Computed values

Ca2MgPt2 [Immm] was studied in r2SCAN, where its a-axis length equals 4.290 angstrom, its length of lattice vector b equals 5.842 angstrom, its cell length c equals 8.768 angstrom, its density equals 7.475 g/cm³, its mean NN distance equals 2.818 angstrom and its shortest interatomic distance d_min equals 2.656 angstrom.
Ca₁₀InHg₅ intermetallic [Cmmm] (close dopant pair) was studied in LDA, where its density of states within about 0.4 eV of the Fermi energy equals 0.933 states/eV per atom.
Within HSE06, substitutional Nb on the vanadium site (Nb_{V}) in VW₂Si₆ (vanadium tungsten silicide) [I4/mmm] (1 of 4 replaced) is found to have a density of states within about 0.4 eV of the Fermi energy of 0.193 states/eV per atom.
V substituting for Si in monoclinic Cu2SiS3 [Cc] (25% V) was studied in WC, where its net spin magnetisation per cell equals 1 μB and its largest atomic spin magnetic moment equals 0.923 μB.
Within r2SCAN, the neutral Hf vacancy (V_{Hf}) (15-fold site) in Hf₅MnSb₂ (hafnium manganese antimonide) [C2/c] (32-site supercell, all Δμ = 0 relative to the elemental phases) (remark: doubtful) is found to have a defect formation energy of 2.6 eV.
Co₄Ni₆CuRu intermetallic [I4/mmm] was studied in r2SCAN (remark: doubtful: it includes the strain energy of another functional's geometry), where its formation energy per atom equals 0.1 eV per atom.
Within PBEsol, Mg substituting for Ti in ramsdellite TiO2 [Pnma] (1 in 8) is found to have an energy of substitution of 6.1 eV.
BiSbSSe₂ [P2/m] was studied in r²SCAN+D3(BJ)-ATM+SOC, where its V/N equals 27 Å³ per atom.
Within MS-B86bl, the (110) face of HfTiMoCo intermetallic [F-43m] (6.6 Å thick layer) (remark: doubtful: it includes the strain energy of another functional's geometry) is found to have a specific surface energy of 2.5 J/m².
Within r²SCAN-L, the (110) surface of TiPdNiSn [F-43m] (11.0 Å film) (remark: doubtful: it includes the strain energy of another functional's geometry) is found to have a specific surface energy of 1.3 J/m².
The neutral O vacancy (V_{O}) (site 3 of 4) in KIO₃ [R3] (calculated in a cell of 40 atoms) was studied in HSE06, where its calculated maximum gap around the Fermi energy equals 3.122 eV and its calculated energy gap between occupied and unoccupied states equals 3.122 eV. As measured, undoped KIO3 (P1) has an optical gap of 4.02 eV (single crystal, 298 K, optical absorption edge).
Within LDA, the (100) surface of ZnIn2GeN4 [I-42m] (7.1 Å film) is found to have a work function Φ of 6.1 eV.
Within N12, the neutral Sc vacancy (V_{Sc}) in ScPt₄Al₃ intermetallic [R-3m] (32-site supercell, all Δμ = 0 relative to the elemental phases) (remark: doubtful: it includes the strain energy of another functional's geometry) is found to have a defect formation energy of 3.8 eV.
Within r2SCAN, the neutral P vacancy (V_{P}) (3-fold site) in MnPdP (manganese palladium phosphide) [P31m] (calculated in a cell of 27 atoms) is found to have an average outward displacement of the defect's nearest neighbors of -0.160 angstrom and a largest host-atom relaxation distance of 0.330 angstrom.
Substitutional Cd on the Ag site (Cd_{Ag}) (site 3 of 7) in Ag₇Al₃ intermetallic [Pm] (1 of 28 replaced) was studied in PBEsol, where its energy of substitution equals 0.0 eV.
The (001) face of ScZrBi intermetallic [P4/nmm] (7.9 Å thick layer) was studied in SCAN+rVV10, where its density of states within about 0.2 eV of the Fermi energy equals 0.765 states/eV per atom.
The (100) face of SrTe₃ (strontium telluride) [P-42₁m] (7.8 Å thick layer) was studied in PBEsol+D3(BJ), where its electron affinity (EA) equals 4.2 eV.
Within PBEsol, In₂GaP₂Sb(010) surface [Cm] (6.3 Å thick layer) is found to have an electron affinity (EA) of 4.7 eV.
Within HSE06+D3(BJ), SiSTe [P21/c] is found to have a calculated bandgap energy of 2.7 eV.
Within r2SCAN, Cu substituting for Pt (10-fold site) in ZrPt7Ge2 [Fmmm] (1 in 21) is found to have an a-axis length of 5.669 angstrom, a length of lattice vector b of 5.675 angstrom, a cell length c of 20.39 angstrom, a doped-site bond distance d_avg, averaged over the 10 nearest neighbours of 2.749 angstrom and a per-atom volume change ΔV/V0 of -0.331 %.
WMoSiGe₃ [Cm] was studied in r²SCAN+SOC (remark: doubtful: it includes the strain energy of another functional's geometry), where its formation energy per atom equals -0.1 eV per atom.
Zr substituting for Sc in Sc3VO6 [R-3] (8.33% Zr) was studied in PBEsol, where its density of states within about 0.4 eV of the Fermi energy equals 0.361 states/eV per atom, its spin polarization ratio near the Fermi energy equals 99.92 %, its net spin magnetisation per cell equals 9 μB and its largest atomic spin magnetic moment equals 1.746 μB.
SrAgBiSe₃ (strontium silver bismuth selenide) [P2₁/m] was studied in PET-MAD-S 1.6 (machine-learned potential), where its formation energy per atom equals -1.0 eV per atom.
Sr₄Mg₂In₆Al₇Cd [Amm2] (middle dopant–dopant configuration) was studied in OFR2 (remark: doubtful: it includes the strain energy of another functional's geometry), where its defect–defect interaction energy (negative if attractive) equals 0.089 eV.
Within r2SCAN, Ba2NbIrO6 [Fm-3m] is found to have an a-axis length of 8.124 angstrom.
Mg₅Ni intermetallic [P4/mmm] was studied in EAM (force field) (remark: doubtful: it relaxed to a cell whose proportions differ from the given one's by over 8%), where its frequency of the lowest Γ-point optical mode (negative values denote imaginary frequencies) equals 78.94 cm-1.
Within TM, neutral interstitial H (Hᵢ) in CsCd₄P₃ (cesium cadmium phosphide) [P4/mmm] (32-site supercell, all Δμ = 0 relative to the elemental phases) (remark: doubtful: it includes the strain energy of another functional's geometry) is found to have a defect formation energy of 0.6 eV.
Within LDA, Ti₂AlN MAX phase is found to have a density of states within about 0.4 eV of the Fermi energy of 0.449 states/eV per atom.
Within r²SCAN0, Hf substituting for Ti (site 1 of 3) in Ti5Pt5Ge2Si3 [Imm2] (1 in 10) is found to have a calculated maximum gap around the Fermi energy of 2.566 eV and a calculated energy gap between occupied and unoccupied states of 2.566 eV.
Within SevenNet-0 (machine-learned potential), the (010) face of SrCuInS₃ (strontium copper indium sulfide) [P2₁/m] (7.8 Å thick layer) is found to have a specific surface energy of 0.3 J/m².
InAu₇Ge₂ (indium gold germanide) [I4/mmm] was studied in PBEsol, where its bulk elastic modulus equals 119 GPa.
TiWMoAl intermetallic [F-43m] was studied in PBEsol+DMFT, where its calculated bandgap energy equals 0.0 eV.